First-principles data

| Crystal | Case | Theory | Remark | Barrier change versus r2SCAN for 10 Å migration from the most stable site [eV] |
|---|---|---|---|---|
| an extra Ti atom in amorphous La2O3 | charge +4, mean over cells | RPA on r²SCAN's orbitals | not checked against measurements; a learned potential made the glass; a saddle is unconfirmed; a lower path may be missing; the glass settles at the lowest site, which raises the barrier; from 1 of 3 cells | 0.72 |